DFT results

GeVTe4 (Cmc21, No. 36) by r2SCAN+rVV10 => electrons per atom (filled shells, Ge 4s) 1.6, band centre from the valence band top (filled shells, Ge 4s) -8.23 eV, electrons per atom (filled shells, Ge 4p) 2.5, electrons per atom (filled shells, V 3d) 3.9, band centre from the valence band top (filled shells, V 3d) -1.48 eV, electrons per atom (filled shells, Te 5s) 1.8
Ni(NO3)3 (Ima2, No. 46) by r2SCAN+U => electrons per atom (filled shells, Ni 3d) 8.1, band centre from the Fermi level (filled shells, Ni 3d) -3.28 eV, electrons per atom (filled shells, N 2p) 1.8, band centre from the Fermi level (filled shells, N 2p) -8.05 eV, electrons per atom (filled shells, O 2p) 4.4, band centre from the Fermi level (filled shells, O 2p) -3.58 eV